Formula, Space group, Functional, g(E_F) [per eV per atom]
PuB6, Pm-3m, DFT (r2SCAN), 0.36
Rh₃FeHf₄, P4/mmm, DFT (r2SCAN), 0.60
LaSbOTe₂, P4/nmm, r2SCAN+rVV10, 0.017
CaY2Au, Cmcm, DFT (r2SCAN), 0.79
Y3Ag3Al8, Immm, DFT (r2SCAN), 0.30
CuCoGe, P4/nmm, DFT (r2SCAN), 0.31
MnAgCsTe₃, P2₁/m, r2SCAN+rVV10, 0.39
ZnPtBa, Pnma, DFT (r2SCAN), 0.32
Sr3Ag4Au4, Immm, DFT (r2SCAN), 0.32
Zn₂Nb, P6₃/mmc, DFT (r2SCAN), 0.39
Ta₂CTeS, P3m1, r2SCAN+rVV10, 0.20
FeRhIr6, P4/mmm, DFT (r2SCAN), 0.84
Co₂MnV, P4/mmm, DFT (r2SCAN), 0.51
Ga₇Ni₄Ca₃, C2/m, DFT (r2SCAN), 0.43
IrYH₅, Immm, DFT (r2SCAN), 0.058
Nb₂TiB₄, Immm, DFT (r2SCAN), 0.18
Au₆CuCa₃Ge₄, Imm2, DFT (r2SCAN), 0.32
VNiSi, P21/m, DFT (r2SCAN), 0.53
W₃NbTa₄, Pmmm, DFT (r2SCAN), 0.89
Y3Cu, P4/mmm, DFT (r2SCAN), 0.92
ThPtH, P21/m, DFT (r2SCAN), 0.41
Zr5Ag, P4/mmm, DFT (r2SCAN), 1.06
SnZn₂Ag₈, P2/m, DFT (r2SCAN), 0.27
Pt₆Rh₂Nb, P4₂/mnm, DFT (r2SCAN), 0.96